compound; system; functional; remark; mean energy of the lowest majority-spin W d level in the conduction band (above the valence band edge) [eV]; bottom of the lowest majority-spin W d level in the conduction band (above the valence band edge) [eV]; top of the lowest majority-spin W d level in the conduction band (above the valence band edge) [eV]; filling of the lowest majority-spin W d level in the conduction band [%]; share on W of the lowest majority-spin W d level in the conduction band [%]
R3m-structured InGaZnO₄ with 7.7×10²⁰ W atoms per cubic centimeter in place of 6.25% of its Zn atoms; crystal with Ga and Zn in separate layers, periodic array of neutral dopants, at the undoped r2SCAN lattice, site symmetry 3m, no spin-orbit coupling; LAK on r2SCAN geometries; not checked against measurements; 2.11; 2.11; 2.12; 100; 71